Computed values

We ran harmonic transition-state theory on optB88-vdW//rev-vdW-DF2 on the reaction Ru(cymene)(chd)* → Ru(chd)* + cymene* on Ru(0001) precovered with 10.1 H per nm² (1.59 nm² cell, chd: 1,3-cyclohexadiene, cymene: p-cymene) (remark: the same calculation in rev-vdW-DF2 missed its lab check on clean surfaces' barriers; the search may have missed a lower arrangement of the layer; the path may rise further; only an estimate, as no saddle converged; may be too fast, as any rise to the separated fragments isn't counted) and found that its log10 of the forward rate coefficient in s⁻¹ at 200 °C is 3.5, its log10 of the forward rate coefficient in s⁻¹ at 300 °C is 5.1 and its log10 of the forward rate coefficient in s⁻¹ at 400 °C is 6.3.
When the reaction CNC(CH3)NC* → CNC(CH2)NC* + H* on Rh(111) precovered with 9.9 O per nm² (1.01 nm² cell) is calculated with harmonic transition-state theory on rev-vdW-DF2 (remark: this method missed its lab check on clean surfaces' barriers; the layer rearranges into a higher form than its reference, and a lower one may exist; the search may have missed a lower arrangement of the layer), the log10 of the forward rate coefficient in s⁻¹ at 200 °C is -10.8, the log10 of the forward rate coefficient in s⁻¹ at 300 °C is -6.8, the log10 of the forward rate coefficient in s⁻¹ at 400 °C is -4.0 and the lg(k_rev/s⁻¹) at 300 °C, site-normalised, unit coverages is 3.0.